Calculated properties

r²SCAN+rVV10 on r²SCAN geometries gives the recoil ejection of AlO from the surface of aluminum (111) (clean starting surface, added oxygen coverage 21.8 nm⁻²) (kick along the outward normal to the group AlO as a whole with ligands that it shared with its neighbours, which has 4 Al-Al, 3 Al-O and 2 O-Al bonds to the surface and whose Al lies 0.66 Å below the highest atom, 0.83 nm² cell at 0 K) (remark: the same calculation in r2SCAN missed its lab check on differences between elements' cohesive energies) a frozen-geometry removal energy E_rem of neutral AlO of 13.74 eV. r²SCAN+rVV10 on r²SCAN geometries gives the recoil ejection of Hf from the surface of amorphous HfO₂ slab, bare before O was replaced by 2 F at 0.8 per nm² (kick along the outward normal to the Hf atom, which has 5 Hf-O and 1 Hf-F bonds to the surface and lies 1.08 Å below the highest atom, 1.19 nm² cell at 0 K) (remark: not checked against measurements; a learned potential made the glass) a neutral Hf removal energy at frozen geometry of 24.89 eV.